crystal, space group, case, functional, remark, total energy per atom referenced to the zinc-blende (B3) structure [meV/atom]
B1 silicon carbide, -, -, DFT-LDA, doubtful: it includes the strain energy of another functional's geometry, 666.4
rock salt cadmium telluride, "Fm3̄m, #225", -, DFT (PBEsol), doubtful, 116.2
boron nitride, "P6₃/mmc, #194", -, GFN1-xTB (tight binding), -, 1980
wurtzite indium antimonide, -, started as Cmc21, DFT-LDA, doubtful: it includes the strain energy of another functional's geometry, 13.83
hexagonal zinc selenide, -, -, Stillinger-Weber (force field), -, 0.00
wurtzite boron phosphide, -, -, WC, doubtful: it includes the strain energy of another functional's geometry, 10.22
wurtzite cadmium sulfide, -, -, PET-MAD-S 1.6 (machine-learned potential), -, -5.41
wurtzite zinc telluride, "P6₃mc, #186", -, bond-order (force field), -, 0.27